Calculated properties

Task: estimate the GGA-PBEsol result for the (1 0 0) NiSr₂O₃Cl surface (space group P4/nmm) (7.6 Å thick).
Answer: magnetic moment 0.15 μB/atom